formula, symmetry, case, functional, work function [eV]
Cs2NbBr2I4, C2/m, "(110) facet, 6.8 Å film", r2SCAN, 3.79
ZrMoGe, Pnma, "(010) surface, 5.3 Å film", HSE06, 3.98
Mg3Au4Zn, P4/mmm, "(110) surface, 4.6 Å film", vdW-DF2, 4.37
L12 AgCu3, Pm-3m, "(111) surface, 6.4 Å film", r2SCAN, 4.76